Computed values

Mg2Pd3Cu3 in Pmmm, No. 47 by DFT (r2SCAN) -> lattice parameter along the a axis 3.900 angstrom, lattice parameter b 4.006 angstrom, c-axis length 7.137 angstrom
chalcopyrite MgGeP2, tellurium at the phosphorus position, 1/16 substitution by DFT (r2SCAN) -> lattice parameter along the a axis 5.786 angstrom, c-axis length 10.81 angstrom, average distance from the dopant site to its 4 nearest neighbors 2.732 angstrom, relative change in volume per atom 2.470 %